First-principles data

* H-covered GaN(0001) surface, neutral Sb atom on N's site, 75% H coverage of the top-layer atoms, lateral cell area 1.05 nm²: rev-vdW-DF2//r2SCAN+rVV10 (remark: r2SCAN+rVV10 missed its lab check; includes a rearrangement of the surface) segregation energy from the sixth atomic layer to the fourth atomic layer (negative if favourable) -0.55 eV